Calculated properties

ScGe2SbS5 (P3m1, no. 156), (0001) plane strained biaxially by -1% by rev-vdW-DF2 → energy difference ΔE with respect to the unstrained lattice 1.780 meV atom⁻¹, average in-plane stress (σ_xx + σ_yy)/2 (tensile > 0) -1.245 GPa